Calculated properties

- beta-Ga2O3 in C2/m, C on O's site next to a vacancy of O, on the O site with 3 Ga neighbours at a mean 1.91 Å and the O site with 4 Ga neighbours at a mean 2.01 Å, net spin 1 μB at charge +1 and 0 μB at charge 0, in a metastable form at charge 0: HISS (remark: one charge is never the lowest (negative U); such barriers missed their lab check, and real ones can be far lower) classical capture barrier from the configuration-coordinate curves (electron capture at charge +1) 0.05 eV, Marcus capture barrier (electron capture at charge +1) 0.06 eV
- zincblende GeSi in F-43m, Ag at the Si position, an ordered alloy, charge -2, spin 1/2, about C1 symmetry, nucleus: Ag with 4 Ge at 2.44 to 2.49 Å, part of the defect, 2.49 Å from the atom with the most spin: PBEsol on HSE06 geometries (remark: transition-metal guests' couplings missed their lab check; the orbital term is left out, and may be large) isotropic ¹⁰⁷Ag hyperfine coupling a 2.56 MHz, axial ¹⁰⁷Ag hyperfine coupling b (A∥ = a + 2b) -10.2 MHz
- α-cristobalite SiO2(101) surface with 4.9 single silanol groups/nm², reaction O-AlMe(OiPr)* + NH2 → O-Al(OiPr)(CH2)* + NH3 (hydrogen abstraction by a radical; following O-H* + AlMe2(OiPr) → O-AlMe(OiPr)* + CH4; the grafted Al is bonded to one O and one OH of the surface), 1.63 nm² surface cell: transition-state theory on r²SCAN+rVV10 (remark: not checked against measurements; a higher saddle may lie on the way; a lower path may exist; depends by tenths of an eV on whether the radical is hydrogen-bonded; depends on whether the radical takes a hydrogen bond) log10 of the rate constant of crossing the barrier in s⁻¹ (from the adsorbed state, 100 °C) 2.8, log10 of the rate constant of crossing the barrier in s⁻¹ (from the adsorbed state, 200 °C) 5.2
- Rh (rhodium) in Fm-3m, Sc solute: optB86b-vdW on r²SCAN geometries (remark: the same calculation in r2SCAN missed its lab check on differences between solutes) equilibrium activation energy of diffusion by vacancies, from its most stable site 3.71 eV
- a single Au adatom on Pt(111) under 3% of biaxial tension: r²SCAN+rVV10 (remark: this method missed its lab check on metal adatoms; the slab's magnetism may be an artefact) adsorption energy from the free atom (negative if bound) -3.582 eV
- monoclinic hafnium oxide, complex formed by Zr at the Hf position and Zr at the Hf position, charge -1, spin 1/2, about C1 symmetry, nucleus: Zr with 7 O at 2.10 to 2.27 Å, part of the defect, 3.29 Å from the atom with the most spin: DD-PBE0 on HSE06 geometries (remark: hardly checked against measurements for such a metal; the orbital term is left out, and may be large; the isotropic part lacks core polarization) axial ⁹¹Zr hyperfine coupling b (A∥ = a + 2b) -9.61 MHz
- zincblende aluminum phosphide, Pt at an interstitial site: r²SCAN Bader charge of the Pt atom (defect charge +2) -1.00 e, Bader charge of the Pt atom (defect charge +1) -1.07 e, Bader charge of the Pt atom (defect charge 0) -1.05 e
- hydroxylated monoclinic ZrO2(-111) surface (4.5 bridging OH/nm²), surface O atom (bonded to H and 2 Zr, and to Co of the adsorbate; donating an H bond to O; 0.3 Å below the adsorbate-free surface's top heavy atom) beside reacted dicobalt hexacarbonyl tert-butylacetylene (rearranged), at a coverage of 0.75/nm²: PBEsol ΔSCF on r²SCAN+rVV10 geometries (remark: its lab check passed, but had no case like this; other products may be lower) core-level O 1s binding energy (from the vacuum level of the adsorbate-free surface, calibrated to one measured line) 536.41 eV, core-level O 1s binding-energy shift (relative to the substrate's own line) 1.58 eV
- fluorine incorporated in place of oxygen in an amorphous In-Zn-O network (In-to-Zn ratio of 1 to 3), at the oxygen site with four zinc nearest neighbours at 1.96, 1.96, 2.00 and 2.05 Å prior to defect formation: HSE06 (relaxed in HSE06) (remark: a learned potential made the glass; not checked against measurements; one site in one model) Fermi level, counted upwards from the conduction band minimum, at which the ion takes two electrons and parts into a neutral O vacancy and a distant ion (charge +1) 1.00 eV
- H interstitial near the amorphous La2O3/amorphous SiO2 interface, 1.8 Å from interface 2 in a-La2O3, bonded to 1 O for q = +1 and to 3 La for q = -1: HSE (remark: one site in one model; the H stays a proton, with its electrons on the stack's own atoms; this method missed its lab check) isotropic La-139 hyperfine coupling of the atom with the most spin (charge state 0) 417.5 MHz
- TiAl3 (titanium trialuminide) in I4/mmm, Os at the Ti position: RPBE on r²SCAN geometries (remark: not checked against measurements) solution energy (against bulk Os and bulk Ti) 0.59 eV
- fluorinated monoclinic ZrO2(-111), with 18.0 F per nm², top Zr atom (originally bonded to 6 F; already out on the surface, 6.4 Å from its lattice site) carrying 3 I (the surface has 3 F fewer), in a rebuilt form of the surface, 1.33 nm² cell: r²SCAN+rVV10 (remark: the surface has many rebuilt forms, and lower ones may exist; the surface is metastable, as it has a lower form) Bader charge of the Zr atom 2.29 e, total Bader charge of the ligands -1.47 e, outward displacement of the Zr atom 0.03 Å, length of the Zr atom's shortest bond to the surface 2.19 Å, number of the Zr atom's remaining bonds to the surface 3